DFT results

r2SCAN meta-GGA gives the (110) surface plane of InCu4Mg in F-43m, cubic (half a layer of Cu termination above MgCu2In) a work function of 4.2 eV.
HSE06 hybrid DFT gives Li on Sr's site in Sr2Bi2O7 in Imma (site 4a at 0 0 0) (remark: further charges may be stable) a transition level above valence band (+1/-1) of 0.85 eV and a transition level below conduction band (+1/-1) of 0.82 eV.
r²SCAN with HSE06 band edges gives an interstitial H atom (H(i)) in K3SeO4F in I4/mcm, tetragonal (in the growth limit that most favours this defect) (remark: further charges may be stable) a formation energy with Fermi level at valence band top (charge +1) of -1.96 eV, a formation energy with Fermi level at valence band top (charge 0) of 1.82 eV and a formation energy with Fermi level at valence band top (charge -1) of 5.54 eV.
r²SCAN with HSE06 band edges predicts that a missing Ga atom (VGa) in ordered Ga0.875Al0.125As in F-43m, cubic (Wyckoff position 4a (0, 0, 0)) has a transition level above valence band (-2/-3) of 0.77 eV and a transition level below conduction band (-2/-3) of 0.69 eV.